amorphous In-Ga-Zn-O (In:Ga:Zn = 2:1:3), Zn atom (bonded to 4 O; 3.49 Å from the defect) at an O vacancy (charge 0; the missing O was bonded to 3 In and 1 Zn; nearest metals Zn at 1.9 Å, In at 1.9 Å, In at 2.1 Å, In at 2.3 Å and Ga at 3.3 Å) | LAK on r2SCAN geometries (remark: such values missed their lab check; a learned potential made the glass) | ⁶⁷Zn quadrupole coupling constant (C_Q) 13.1 MHz
amorphous In-Ga-Zn-O (In:Ga:Zn = 5:1:6), Zn atom (bonded to 4 O; 3.32 Å from the defect) at an O vacancy holding one H (charge -1; as H on metal; the missing O was bonded to 2 In and 2 Zn; nearest metals Zn at 2.0 Å, In at 2.0 Å, Zn at 2.2 Å, In at 2.4 Å and Zn at 3.1 Å) | LAK on r2SCAN geometries (remark: such values missed their lab check; a learned potential made the glass; it may ionize in a larger cell; metals trap two of the electrons, and in HSE06 such forms are almost never as stable as charge +1) | ⁶⁷Zn quadrupole coupling constant (C_Q) -11.0 MHz